Computed values

Calculations on a Ga atom (neighbours O at 1.83, 1.83 and 1.86 Å; H at 1.63 Å; nearest metal Zn at 3.09 Å; 1.63 Å from the defect) at an O vacancy holding two H (charge 0; as two H on metals; the missing O was bonded to 1 Ga and 2 Zn; nearest metals Zn at 1.7 Å, Ga at 2.2 Å, Zn at 2.6 Å, Zn at 3.3 Å and Ga at 3.7 Å) in low-density a-InGaZnO4 (ρ = 5.53 g/cm³) with LAK ΔSCF on r2SCAN geometries (remark: not checked against measurements; a learned potential made the glass; includes a lasting rearrangement of the glass) yield a Ga 2p chemical shift in binding energy, referenced to the average of all Ga sites in the defect-free film of -0.44 eV.
With a collision-limit estimate on r2SCAN-D4//PBE0-D3(BJ), we obtain for the gas-phase reaction [GaH2(NH2)]2 → 2 GaH2(NH2) (remark: not checked against measurements) a log10 of an upper bound on the high-pressure rate constant in s⁻¹ at 200 °C of -1.8, a log10 of an upper bound on the high-pressure rate constant in s⁻¹ at 300 °C of 1.9 and a log10 of an upper bound on the high-pressure rate constant in s⁻¹ at 400 °C of 4.5.
Calculations on strontium osmium phosphide (SrOs2P2) (space group I4/mmm, tetragonal) (r2SCAN structure) with HSE06 + Boltzmann transport with a constant relaxation time (remark: the same calculation in r2SCAN missed its lab check on Hall coefficients for a constant mean free path) yield an initial slope dρ_H/dB of the ordinary Hall resistivity for B ∥ a at 295 K (negative if electron-like) of 4.28 ×10⁻¹⁰ m³/C, a normal Hall coefficient at 295 K in a weak magnetic field parallel to c (negative for n-type conduction) of -10.0 ×10⁻¹⁰ m³/C and a directional mean of the ordinary Hall coefficient for ωcτ ≪ 1 at 295 K (RH < 0 for electrons) of -0.485 ×10⁻¹⁰ m³/C.
With r2SCAN, we obtain for vanadium (V, which isn't a vacancy) on Si's site next to interstitial H in 4H-SiC (space group P63mc) (4H polytype, charge +2, C3v symmetry, local vibrational mode: the only one found about its light atoms, mainly a stretch of C-H) (remark: further local modes may be missing) a harmonic vibrational frequency of 3133 cm-1, a harmonic vibrational frequency of the deuterated defect (H → D) of 2284 cm-1 and a harmonic LVM frequency ω with ¹³C instead of ¹²C at one C neighbor 1.09 Å from the defect H atom of 3126 cm-1.
Calculations on a Ga atom (neighbours O at 1.88, 1.91, 1.93, 1.99 and 1.99 Å; nearest metal In at 2.71 Å; 4.28 Å from the defect) at an O vacancy (charge +1; the missing O was bonded to 3 Ga; nearest metals Ga at 1.7 Å, Ga at 1.9 Å, Ga at 2.6 Å, Ga at 3.4 Å and Zn at 3.4 Å) in amorphous In-Ga-Zn-O (In:Ga:Zn = 1:2:1) with r2SCAN (remark: a learned potential made the glass; this form is never the stable one in HSE06) yield a s-projected atomic spin population (PAW sphere) of 0.001 electrons, a np↑ − np↓ within the atomic PAW sphere of 0.002 electrons and a d component of the site-projected spin magnetisation (PAW sphere) of 0.001 electrons.
Calculations on a Ru_Al center in α-Al2O3 (net spin 1 μB at charge 0 and 0 μB at charge -1) with HISS (remark: such values missed their lab check) yield a vertical emission energy for recombination of a conduction band electron with the defect in charge state 0 of 3.39 eV, a vertical photoionization energy for electron emission from charge state -1 of 5.66 eV, a classical (Franck-Condon) emission energy for radiative hole capture at charge -1 of 3.78 eV and an E_abs for hole photoemission to the valence band from q = 0 (vertical) of 6.06 eV.
With HSE06 at r2SCAN's lattice, we obtain for C_O-C_O in α-quartz SiO2 (charge -1, C1 symmetry, local vibrational mode: the highest of 2, shared by the defect's C and C, in a phonon gap) (remark: its lab check passed, but had no case like this) a harmonic vibrational frequency of 1035 cm-1.
With optB88-vdW//rev-vdW-DF2, we obtain for an adlayer of CH on N-terminated ε-TaN(10-11) (1.12 nm² cell) (remark: not checked against measurements) an E_f per adsorbate at 0.9 nm⁻² (average, referenced to CH4(g) and H2(g)) of 0.18 eV, an E_f per adsorbate at 3.6 nm⁻² (average, referenced to CH4(g) and H2(g)) of 0.21 eV, an E_f per adsorbate at 4.5 nm⁻² (average, referenced to CH4(g) and H2(g)) of 0.63 eV, an E_f per adsorbate at 5.4 nm⁻² (average, referenced to CH4(g) and H2(g)) of 0.95 eV, an E_f per adsorbate at 7.1 nm⁻² (average, referenced to CH4(g) and H2(g)) of 1.33 eV and an E_f per adsorbate at 8.9 nm⁻² (average, referenced to CH4(g) and H2(g)) of 1.58 eV.
Calculations on the reaction RuCp2* → Ru(cyclo[CCHCHCHCH])(Cp)* + H* on Ru(0001) precovered with 7.5 H per nm² (1.59 nm² cell) with RPBE//rev-vdW-DF2 (remark: any barrier to entering the layer is left out) yield an apparent activation energy relative to the gas-phase reactant of 0.81 eV.
With r2SCAN, we obtain for the V_Sc–Cl complex in ScAl intermetallic (space group Pm-3m, cubic) (remark: not checked against measurements) a log₁₀(N_vac/N_host) for a trapped Cl fraction of 0.5 at T = 100 °C of -16.3, a log₁₀(N_vac/N_host) for a trapped Cl fraction of 0.5 at T = 400 °C of -9.7 and a log₁₀(N_vac/N_host) for a trapped Cl fraction of 0.5 at T = 800 °C of -6.6.
With HSE06 on r2SCAN geometries, we obtain for an O atom (bonded to 1 Ga and 3 Zn at 1.85 to 2.02 Å) in amorphous In-Ga-Zn-O (In:Ga:Zn = 1:1:4) (defect-free, quenched sample 1) (remark: such values missed their lab check; a learned potential made the glass) a ¹⁷O C_Q of 2.98 MHz.
Calculations on gaseous AuCl(C2H4) (name: chloro(ethylene)gold) with binary-encounter-Bethe (BEB) theory on Hartree-Fock orbitals with an ωB97M-V threshold (remark: not checked against measurements; Hartree-Fock's electronic state may differ from DFT's) yield a maximum total electron-impact ionization cross section of 14.0 Å² and an electron energy at the peak of the ionisation cross section of 74 eV.
Calculations on individual Ti atom on a free-standing 1H-MoSe2 membrane with a single-atom Mo vacancy (where it lands) with r2SCAN+rVV10 (remark: this method missed its lab check) yield an out-of-plane distance from the centre plane of the sheet of 0.00 angstrom.
With ωB97M-V/SMD//B3LYP-D4 with no outer waters and a literature proton hydration energy, we obtain for the aqueous equilibrium [Mn(C3H4N2)(H2O)5]²⁺ ⇌ [Mn(C3H4N2)(OH)(H2O)4]⁺ + H⁺ (ligand, in any protonation state: pyrazole) (remark: this method missed its lab check; the method's mean absolute error on like measurements is 4.1 log units) an acidity constant pK_a at 25 °C of 8.8 and a standard reaction Gibbs energy at 25 °C of 50.2 kJ/mol.
Calculations on barium platinum phosphide (BaPtP) (space group P213, cubic) (r2SCAN structure) with HSE06 yield a mean Fermi velocity vF of 3.51 ×10⁵ m/s.
Calculations on the reaction Me-amd* → CH3NC(CH3)NCH2* + H* on Al-terminated RuAl(100) (Me-amd: N,N'-dimethylacetamidinate) with harmonic transition-state theory on rev-vdW-DF2 (remark: this method missed its lab check on barriers) yield a log10 kf(200 °C) in s⁻¹ of -2.9, a log10 kf(300 °C) in s⁻¹ of -0.2, a log10 kf(400 °C) in s⁻¹ of 1.7 and a log10 of the reverse rate constant in s⁻¹ at 300 °C, per site at unit coverages of 3.0.
Calculations on AlH(CH3)2_ad on the Al3Sc(111) facet terminated by both Al and Sc in the presence of 16.4 preadsorbed aluminum atoms per nm² (1.16 nm² cell) with optB88-vdW//rev-vdW-DF2 (remark: the same calculation in rev-vdW-DF2 missed its lab check on clean surfaces; the surface itself rearranges; the layer rearranges into a lower form than its reference; an adsorbed state may be short-lived) yield an E_ads (negative if bound) of -1.63 eV and a change in E_ads with respect to the pristine surface (positive = less strongly bound) of -0.04 eV.
Calculations on Rh_2 on tetragonal W2N (β-Mo2N type), clean (001) surface (lowest form found, including any reaction with the surface) with PBEsol (remark: it reacts with the surface, and a lower structure may well be missing; the surface is metastable, as it has a lower form) yield a shortest Rh-Rh distance in the cluster of 2.62 angstrom, a shortest distance to a surface N atom of 1.97 angstrom, a total Bader charge of the cluster of -0.97 e, a cluster net spin magnetic moment from Hirshfeld analysis of 0.0 μ_B and an adhesion energy of the cluster to the support, without cluster relaxation energy (positive = attractive) of 10.88 eV.
With r2SCAN+rVV10, we obtain for the reaction HfCp(NMe2)3 → C11H22HfN3* + H* (by C-H scission; HfCp(NMe2)3 = (cyclopentadienyl)tris(dimethylamido)hafnium) at a full inhibitor layer of ethanol (bound by EtOH → C2H5O* + ½ H2; 6.7 per nm²), less one molecule per cell, on bare W(110) surface (1.48 nm² cell) (remark: the inhibitors move aside, over an unknown barrier; the reference layer relaxed to a lower form) a Bader partial charge on the reacting W atom in the transition-state structure of 0.17 e, a Bader partial charge on the reacting C atom in the transition-state structure of 0.26 e and a Bader partial charge on the reacting H atom in the transition-state structure of -0.28 e.
Calculations on a Zn atom (bonded to 4 O; 2.87 Å from the defect) at an O vacancy holding two H (charge +2; as one H on metal and a hydroxyl; the missing O was bonded to 1 In, 1 Ga and 1 Zn; nearest metals Zn at 1.7 Å, Ga at 2.0 Å, In at 2.8 Å, Zn at 3.3 Å and Zn at 3.3 Å) in amorphous In-Ga-Zn-O (In:Ga:Zn = 5:1:6) with HSE06 on r2SCAN geometries (remark: such values missed their lab check; a learned potential made the glass) yield a ⁶⁷Zn quadrupole coupling constant (C_Q) of 30.3 MHz.
With LAK on r2SCAN geometries, we obtain for an O atom (bonded to 1 In and 3 Zn; 3.33 Å from the defect) at an O vacancy (charge 0; the missing O was bonded to 4 Zn; nearest metals Zn at 1.6 Å, Zn at 1.7 Å, Zn at 1.8 Å, Zn at 1.9 Å and Zn at 2.7 Å) in amorphous In-Ga-Zn-O (In:Ga:Zn = 1:3:6) (remark: such values missed their lab check; a learned potential made the glass) a ¹⁷O C_Q of -3.70 MHz.
With r2SCAN, we obtain for polar orthorhombic Hf0.5Zr0.5O2 (space group 29) with a cation-site Ce fraction of 6.25% ((001) film at -3% biaxial strain, one quasi-random Hf15Zr15Ce2O64 cell, uniform polarization reversal with oxygen crossing the cation planes, through Pbcm) (remark: not checked against measurements) a barrier height for polarization switching of 114.8 meV per formula unit, a relative energy of the reversed state (initial state = 0, dopants not redistributed) of -0.4 meV per formula unit and a ½ΔP on switching, c-axis component of 67.7 μC/cm2.
Calculations on the reaction Rh(acac)(cod)* → Rh(CH3C(O)CHC(CH2)O)(cod)* + H* on Rh(111) precovered with 2.5 CH3 per nm² (1.57 nm² cell, acac: acetylacetonate, cod: 1,5-cyclooctadiene) with r2SCAN+rVV10//rev-vdW-DF2 (remark: the same calculation in rev-vdW-DF2 missed its lab check on clean surfaces' barriers; the layer rearranges into a higher form than its reference, and a lower one may exist; the search may have missed a lower arrangement of the layer; the slab's lower magnetic state isn't used) yield an activation barrier relative to the adsorbed reactant of 0.44 eV.
With HSE06, we obtain for a Ti_Zr center in polar orthorhombic ZrO2 (remark: less sure for a partly filled d or f shell; the host's gap may be too narrow; this method missed its lab check) a transition level ε(0/−1) measured from the VBM of 3.73 eV, a transition level ε(0/−1) measured down from the CBM of 1.79 eV, a transition level ε(−1/−2) measured from the VBM of 4.96 eV and a transition level ε(−1/−2) measured down from the CBM of 0.57 eV.